Simulation summary

## fluorinated monoclinic HfO2(-111) with 18.3 × 10¹⁴ F atoms/cm², one impact of a neutral 25 eV Kr atom, incidence ⊥ surface, F 1.14 Å off the incident axis at height 1.0 Å, Hf 1.30 Å off it at depth 0.5 Å, slab T = 0 K, depth from the top host atom (+ below, − above)
r2SCAN molecular dynamics results
remark: the total energy wasn't well conserved; one trajectory, not a mean
slab KE at t = 1.3 fs: 0.00 eV
slab KE at t = 9.8 fs: 0.00 eV
slab KE at t = 18.4 fs: 0.07 eV
slab KE at t = 27.1 fs: 1.49 eV
slab KE at t = 38.7 fs: 3.70 eV
slab KE at t = 52.8 fs: 7.89 eV